Calculated properties

crystal & symmetry & method & C44 [GPa] & ν_VRH & empirical-model Hv [GPa] & polycrystalline longitudinal elastic wave velocity vl [km/s] & transverse sound velocity vt of the polycrystalline aggregate [km/s] & elastic-constant Debye temperature TD [K] \\
\hline
In4PAs3 & P3m1, No. 156 & GFN1-xTB (tight binding) & 12.58 & 0.368 & 2.466 & 3.813 & 1.744 & 193.5 \\